Computed values

the formation of H3Si–BCl–Br by insertion of BCl into H3Si–Br was studied in OrbMol (a learned potential, on PBE0 structures), where its binding energy (BE) of the intermediate complex equals 5.67 kJ/mol, its energy barrier of the insertion reaction equals 19.79 kJ/mol and its ΔEr equals -222.59 kJ/mol.
the formation of H3Si–BCl–Cl by insertion of BCl into H3Si–Cl was studied in CCSD(T) (Psi4, jul-cc-pV(D+d)Z), where its binding energy (BE) of the intermediate complex equals 4.84 kJ/mol, its energy barrier of the insertion reaction equals 42.18 kJ/mol and its ΔEr equals -222.41 kJ/mol.